We ran DFT (r2SCAN) on MnAg10 (C2/m) and found that its total magnetic moment per atom is 0.4 μB per atom. We ran r2SCAN+rVV10 on Ag2FeCuP2O8 (P-4) (+3% uniaxial strain along [001], other dimensions held) and found that its total magnetic moment per atom is 0.4 μB per atom.